At the HSE12s+SOC level, CaMgAuIn (space group C2/m) shows a theoretical Eg of 0.00 eV.
At the r²SCAN level, a substitutional mercury impurity at the gallium site (site 2 of 3) in Ca2Ir3ZnGa4 (space group P-4m2) (1 in 16) shows a substitution energy of 1.87 eV.
According to r²SCAN, a substitutional zirconium impurity at the hafnium site in Hf2TiTaN (space group P4/mmm) (1 in 12) has a lattice parameter along the a axis of 4.483 Å, a cell parameter along the c axis of 4.104 Å, a mean distance between the dopant and its 2 nearest neighbours of 2.263 Å and a lattice volume change on a per-atom basis of 0.192 %.
At the r2SCAN-L level, Mg2Zn2S3Te (space group Cm) shows an electron effective mass m* of 0.22 m₀.
At the LDA level, Pb2Sn2SeTe3 (space group C2/m) (remark: doubtful: it includes the strain energy of another functional's geometry) shows a formation energy of -0.34 eV atom⁻¹.
According to r²SCAN, alpha-tin (space group Fd-3m) has an electronic density of states near the Fermi level (within about 0.2 eV) of 0.030 states/eV per atom.
At the r2SCAN+SOC level, a neutral B interstitial in Yb4Os7Ge6 (space group Im-3m) (34-atom cell) shows an electronic density of states near the Fermi level (within about 0.4 eV) of 1.991 states/eV per atom.
According to GGA-PBEsol, a (110)-oriented slab of PdCu4Zn5 (about 8 Å thick) has a lattice parameter along the a axis of 4.170 Å, a b lattice parameter of 14.49 Å, a mean nearest-neighbor separation of 2.528 Å and a height difference Δz between the highest and lowest atoms of 6.935 Å.